{"formula": "Hg1 Mg2 S1 Se3 Zn1", "sg": "Cm", "case": "at 1.5 gigapascals", "xc": "hybrid DFT (HSE06)", "mean electron mass [electron masses]": 0.17}
{"formula": "C₄H₉PO₄S", "sg": "Pc", "xc": "r²SCAN+D3(BJ)", "mean electron mass [electron masses]": 3.08}
{"formula": "BaBi2Al2O7", "sg": "R32", "xc": "DFT (PBEsol)", "mean electron mass [electron masses]": 0.86}
{"formula": "alpha-B", "case": "(112̄0)-plane biaxial strain: +2.4%", "xc": "optB88-vdW", "mean electron mass [electron masses]": 0.63, "experiment": "unstrained B (β-rhombohedral, R-3m): electron mass 4.5 m_e"}
{"formula": "BaNa2GeSSe3", "sg": "Cm", "case": "+1% biaxial strain in the (001) plane", "xc": "LMBJ", "mean electron mass [electron masses]": 0.63}
{"formula": "Cs3 O4 Sb1", "sg": "Imm2", "xc": "DFT (r2SCAN)", "mean electron mass [electron masses]": 0.44}
{"formula": "Mg2CdI6", "sg": "C2/m", "case": "at 8 GPa", "xc": "DFT (LDA)", "mean electron mass [electron masses]": 0.36}
{"formula": "Ag1 As1 I6 Li2", "sg": "R3̄", "case": "at 2 gigapascals", "xc": "DFT (PBEsol)", "mean electron mass [electron masses]": 0.38}
{"formula": "Be3 Cd1 Hg3 S7", "sg": "R3m", "case": "+0.5% uniaxial strain parallel to [0001]", "xc": "DFT (PBEsol)", "remark": "doubtful: the gap is so narrow that the bands may be inverted", "mean electron mass [electron masses]": 0.08}
{"formula": "Ga1 S2 Sb1 Se1", "sg": "Cm", "xc": "hybrid DFT (HSE06)", "mean electron mass [electron masses]": 0.45}
{"formula": "O2 S1", "sg": "Aea2", "xc": "rev-vdW-DF2", "mean electron mass [electron masses]": 2.51}
{"formula": "Ba1 Br1 S1", "sg": "C2/m", "xc": "TASK", "mean electron mass [electron masses]": 1.20}
{"formula": "C₆H₆S₄", "sg": "P2₁", "xc": "rVV10", "mean electron mass [electron masses]": 2.22}
{"formula": "Ga2 Mg1 N4 Sn1", "sg": "Pmm2", "xc": "TM", "remark": "doubtful: the cell isn't fully relaxed", "mean electron mass [electron masses]": 0.11}
{"formula": "Br6 Ga1 K1", "sg": "P1", "xc": "DFT (PBEsol)", "remark": "doubtful", "mean electron mass [electron masses]": 1.96}
{"formula": "Hf2 S4 Se6 Sn3", "sg": "P3m1", "case": "(0001)-plane biaxial strain: +0.75%", "xc": "TASK", "mean electron mass [electron masses]": 0.59}
{"formula": "Cu2 Ga2 S1 Se2 Te1", "sg": "P1", "xc": "DFT (r2SCAN)", "mean electron mass [electron masses]": 0.10}
{"formula": "Bi1 I1 Sr2", "sg": "Imma", "xc": "WC", "mean electron mass [electron masses]": 0.10}
{"formula": "Al1 Fe1 La2 O6", "sg": "C2/m", "case": "(001) plane strained biaxially by +3%, remaining dimensions unchanged", "xc": "DFT (r2SCAN)", "remark": "doubtful", "mean electron mass [electron masses]": 2.86}
{"formula": "ordered AlAs₀.₄Sb₀.₆", "sg": "R3m", "xc": "DFT (r2SCAN)", "mean electron mass [electron masses]": 0.13}
{"formula": "Au1 Ga1 Ge1 Se4", "sg": "I4̄", "xc": "vdW-DF-C09", "mean electron mass [electron masses]": 0.07}
{"formula": "moganite (SiO2)", "sg": "C2/c", "case": "-0.8% biaxial strain in the (010) plane", "xc": "DFT (r2SCAN)", "mean electron mass [electron masses]": 0.49, "experiment": "SiO2 (amorphous): electron mass 0.5 m_e (film, tunnelling effective mass, thermally grown thin oxide, Fowler-Nordheim tunnelling)"}
{"formula": "C8H4N2S2", "sg": "P21/c", "case": "at 6 GPa", "xc": "r²SCAN+D4", "mean electron mass [electron masses]": 3.38}
{"formula": "AgAlGeS4", "sg": "P1", "xc": "DFT (LDA)", "mean electron mass [electron masses]": 1.58}
{"formula": "MgAg2ZrSe4", "sg": "I-4", "case": "+3.6% biaxial strain in the (001) plane, other dimensions held", "xc": "M06-SX", "mean electron mass [electron masses]": 0.52}
{"formula": "Mo3 S4 Se2", "sg": "Cm", "case": "(001) plane strained biaxially by +3%, remaining dimensions unchanged", "xc": "r²SCAN+D3(BJ)", "mean electron mass [electron masses]": 0.63}
{"formula": "Ni1 Os2 Pd1 Sn4 Ta4", "sg": "I4̄", "xc": "hybrid DFT (HSE06)", "mean electron mass [electron masses]": 0.59}
{"formula": "Lu1 O1 Si1", "sg": "R3̄m", "xc": "hybrid DFT (HSE06)", "remark": "doubtful", "mean electron mass [electron masses]": 0.84}
{"formula": "Ga1 In1 Na2 S4", "sg": "Amm2", "xc": "LAK", "mean electron mass [electron masses]": 0.26}
{"formula": "Li3PSe4", "sg": "Pmn21", "case": "-2.4% biaxial strain in the (010) plane", "xc": "HISS", "remark": "doubtful", "mean electron mass [electron masses]": 0.70}
{"formula": "BaSiN2O8", "sg": "C2/m", "xc": "DFT (r2SCAN)", "mean electron mass [electron masses]": 0.73}
{"formula": "CH₃Br", "sg": "P2₁/c", "xc": "HISS+SOC", "mean electron mass [electron masses]": 1.33}